Simulation summary

At the DFT-r2SCAN level, Ti₆Sn₅ (space group Immm, #71) shows a C44 of 66.7 GPa, a C55 of 64.4 GPa and a C66 of 64.4 GPa.

At the r²SCAN+U level, TbNi(SO₄)(OH)₃ (space group P2₁2₁2₁, #19) shows a Curie–Weiss temperature excluding 4f moments of 14 K.

According to r²SCAN+rVV10, CuAuAl₂Te₄ (space group Pmn2₁, #31) has an average volume per atom of 28.2 Å3/atom.

At the DFT-r2SCAN level, La₂ScAu₃Al₄ (space group P-4m2, #115) shows a density of states at the Fermi energy including spin-orbit interaction of 0.62 per eV per atom.